formula	space group	method	result
orthorhombic NpInPb2O8	Cmmm, orthorhombic	DFT-r2SCAN	absolute value of the spin moment μS at the Np site (SOC included) 1.09 μ_B
monoclinic TaCaSr2O6	C2/m, monoclinic	DFT-r2SCAN	absolute value of the spin moment μS at the O site (SOC included) 0.16 μ_B; net spin moment μS from a spin-orbit calculation 1.00 μB per formula unit
RbCeSn2Cl8	C2/m	r²SCAN+U	absolute value of the spin moment μS at the Ce site (SOC included) 0.98 μ_B; net spin moment μS from a spin-orbit calculation 0.99 μB per formula unit
triclinic IrMg2CuO6	P1, triclinic	DFT-r2SCAN	absolute value of the spin moment μS at the Cu site (SOC included) 0.63 μ_B; absolute value of the spin moment μS at the Ir site (SOC included) 0.84 μ_B
monoclinic BiCmI6	C2, monoclinic	r²SCAN+rVV10	magnitude of the Cm spin magnetic moment with spin-orbit coupling 6.67 μ_B; net spin moment μS from a spin-orbit calculation 6.84 μB per formula unit
orthorhombic Ir6Rh5Ni	Immm, orthorhombic	DFT-r2SCAN	absolute value of the spin moment μS at the Ni site (SOC included) 0.67 μ_B; net spin moment μS from a spin-orbit calculation 1.80 μB per formula unit
tetragonal Am2RaFr2O7	I4/mmm, tetragonal	DFT-r2SCAN	absolute value of the spin moment μS at the Am site (SOC included) 3.60 μ_B
EuPb2Bi	P4/mmm	r²SCAN+rVV10	absolute value of the spin moment μS at the Eu site (SOC included) 6.85 μ_B
rhombohedral GdI3	R-3, rhombohedral	r²SCAN+rVV10	absolute value of the spin moment μS at the Gd site (SOC included) 6.98 μ_B
tetragonal Sn6Fe4Mg	I-42m, tetragonal	DFT-r2SCAN	absolute value of the spin moment μS at the Fe site (SOC included) 2.28 μ_B
trigonal UPaSrS6	P-31c, trigonal	r²SCAN+rVV10	absolute value of the spin moment μS at the U site (SOC included) 1.06 μ_B; net spin moment μS from a spin-orbit calculation 0.92 μB per formula unit
monoclinic PuInCl4	C2/c, monoclinic	r²SCAN+rVV10	absolute value of the spin moment μS at the Pu site (SOC included) 4.52 μ_B; net spin moment μS from a spin-orbit calculation 4.85 μB per formula unit
tetragonal NpPbTl2F8	I-4m2, tetragonal	DFT-r2SCAN	absolute value of the spin moment μS at the Np site (SOC included) 2.53 μ_B; net spin moment μS from a spin-orbit calculation 2.88 μB per formula unit
Li4CrHf3S8	R-3m	DFT-r2SCAN	absolute value of the spin moment μS at the Cr site (SOC included) 3.37 μ_B; net spin moment μS from a spin-orbit calculation 3.78 μB per formula unit
Tl2Ag(CO3)2	C2/m	DFT-r2SCAN	absolute value of the spin moment μS at the Ag site (SOC included) 0.26 μ_B
monoclinic Hg2NaF8	C2/m, monoclinic	r²SCAN+rVV10	absolute value of the spin moment μS at the Hg site (SOC included) 0.16 μ_B